Computed values

According to PET-OMAD-S (machine-learned potential), Y2RhSi2 in #127 has a min. optical phonon freq. at Γ (imag. as negative) of 46.88 cm⁻¹.

At the PBEsol level, Fe2Al3 in P-3m1 (remark: not the ground state) shows a density of electronic states g(E) within roughly 0.2 eV on either side of the Fermi level of 0.845 states/eV per atom, a spin polarization around the Fermi energy of -53.55 %, a shear modulus (VRH average) of 59.90 GPa, a Hill-averaged Young's modulus of 154.1 GPa, a C11 of 201.8 GPa and a C12 of 113.3 GPa.